Computed values

## otherwise hydrogen-terminated Si(110) surface, band of the Ge-Si stretch of SiH2 bonded to Cl and Ge (mixed with the motion of the slab's own bonds; one mode per cell) at the reacting site before the step SiH2Cl* → SiH* + HCl(g) (at two bonded surface atoms (Ge-SiH2Cl and Ge-H)), A_cell = 1.3 nm²
r2SCAN+rVV10 results
remark: less sure, as it couples to atoms that were held
ω_harm: 338 cm-1
harmonic wavenumber after deuteration (H → D): 326 cm-1